First-principles data

Calculations on KAlTe₂ (C2/c) with hybrid DFT (HSE06) yield a computed smallest direct gap of 3.122 eV, a shear modulus (Hill average) of 6.47 GPa, a Young's modulus (Hill average) of 16.41 GPa, a Poisson's ratio (Hill average) of 0.269, a longitudinal speed of sound in a polycrystal of 2.407 km/s and a transverse speed of sound in a polycrystal of 1.354 km/s.